Simulation summary

- CH4N2Se (P21212): vdW-DF-cx (remark: doubtful) hole effective mass (harmonic mean over directions) 1.514 m₀
- PbIn2Cl2Br2 (C2/m, monoclinic), (001)-plane biaxial strain: +2.4%, cell clamped out of plane: rVV10 hole effective mass (harmonic mean over directions) 0.860 m₀, strain energy E_s 5.756 meV per atom, average in-plane normal stress (+ tensile, − compressive) 1.087 GPa
- AgBGeS4 (I-4, tetragonal): HSE (remark: doubtful) hole effective mass (harmonic mean over directions) 2.122 m₀
- YGe3O6H3 (R3m): vdW-DF-cx hole effective mass (harmonic mean over directions) 2.718 m₀